With DFT-PBEsol, we obtain for a neutral As-site vacancy (V_As) in rhombohedral AsNTi2 (space group R3m, no. 160) (28-atom cell, from the pure elements) a formation energy E_f of 2.26 eV. Calculations on a neutral Sn-site vacancy (V_Sn) (3-fold site) in rhombohedral Ge2SSn2Te3 (space group R3m, no. 160) (32-atom cell, from the pure elements) with DFT-PBEsol (remark: doubtful) yield a formation energy E_f of 0.67 eV. Calculations on a neutral V vacancy (site 2 of 5) in V11Fe (space group C2/m) (24-atom cell, Fe-rich) with DFT-HSE06 (remark: doubtful: it includes the strain energy of another functional's geometry) yield a formation energy E_f of 2.93 eV. With PET-MAD-S 1.6 (machine-learned potential), we obtain for a neutral Nb-on-Ta antisite in Ta2NbWS8 (space group P-6m2) (36-atom cell, from the pure elements) (remark: doubtful: it includes the strain energy of another functional's geometry) a formation energy E_f of -0.02 eV. Calculations on neutral Ni on the Sb site (Ni_Sb) (5-fold site) in triclinic Ni3Sb2Sn2 (space group P1, no. 1) (35-atom cell, from the pure elements) with r2SCAN+rVV10 (remark: doubtful: it includes the strain energy of another functional's geometry) yield a formation energy E_f of 1.09 eV. With r2SCAN+SOC, we obtain for neutral W on the Nb site (W_Nb) (site 1 of 5) in tetragonal Nb14WZn (space group P4/mmm, no. 123) (32-atom cell, from the pure elements) (remark: doubtful: it includes the strain energy of another functional's geometry) a formation energy E_f of 0.03 eV. With MACE-MPA-0 (machine-learned potential), we obtain for neutral Te on the Sn site (Te_Sn) in trigonal GeSnTe3 (space group P-31m, no. 162) (30-atom cell, from the pure elements) (remark: doubtful: it includes the strain energy of another functional's geometry) a formation energy E_f of 0.78 eV. With DFT (LDA), we obtain for neutral Cl on the Se site (Cl_Se) in monoclinic C3Cl4Se2 (space group P21/m, no. 11) (36-atom cell, from the pure elements) (remark: doubtful: it includes the strain energy of another functional's geometry) a formation energy E_f of 0.17 eV. Calculations on a neutral Se-on-Pb antisite (next to 4 S and 2 Te) in Pb8S5SeTe2 (space group P2/m) (32-atom cell, from the pure elements) with r2SCAN+rVV10 yield a formation energy E_f of 2.07 eV. With DFT-r2SCAN, we obtain for a neutral Ag-site vacancy (V_Ag) in tetragonal Ag2SiTe4Zn (space group I-42m, no. 121) (32-atom cell, from the pure elements) a formation energy E_f of 0.32 eV. Calculations on neutral Sb on the As site (Sb_As) (next to 1 Ga and 3 In) in monoclinic As2GaIn6Sb5 (space group Cm, no. 8) (42-atom cell, from the pure elements) with r2SCAN+D3(BJ) yield a formation energy E_f of 0.27 eV. Calculations on a neutral Mo-site vacancy (V_Mo) in cubic CoMn2Mo (space group Fm-3m, no. 225) (32-atom cell, from the pure elements) with PET-OMat-S (machine-learned potential) yield a formation energy E_f of 1.83 eV.